First-principles data

## HfZr3S8 (R-3m)
GW (G0W0 from r2SCAN) results
calculated bandgap: 1.92 eV

## FrLiCmO3 (Cmcm, no. 63)
HSE06 hybrid DFT results
calculated bandgap: 0.42 eV